Calculated properties

MgCdSn4O6 in Cm by HSE06+D3(BJ) → calculated widest band gap in the vicinity of the Fermi level 2.009 eV, calculated energy gap between occupied and unoccupied states 2.009 eV